DFT results

We ran r2SCAN+rVV10 on Si in place of Hf at the 180° domain wall on (110) in polar orthorhombic (Pca21) Hf0.5Zr0.5O2 (with the tetragonal pattern reversed and the polar layers in register, cations ordered in planes that alternate along c, charge 0, defect at (0, 0, 0) of the non-polar parent's cell, one defect per 74 Å² of wall) and found that its shortest bond distance around Si at the energetically preferred domain-wall site is 1.70 Å, its Bader partial charge of the silicon atom at its most favorable site at the domain wall is 3.29 e, its shortest bond length of Si in the energetically favored domain is 1.71 Å and its Bader charge of Si in its preferred domain is 3.28 e. We ran r2SCAN+rVV10 on Si-for-Al substitution at the (10-10) 180° domain wall of wurtzite-structure AlN (IDB*-type zigzag wall, -2% biaxial c-plane strain, defect charge +1, wall area per defect 92 Å²) and found that its shortest bond distance around Si at the energetically preferred domain-wall site is 1.74 Å, its Bader partial charge of the silicon atom at its most favorable site at the domain wall is 3.18 e, its shortest bond length of Si in the energetically favored domain is 1.75 Å and its Bader charge of Si in its preferred domain is 3.17 e.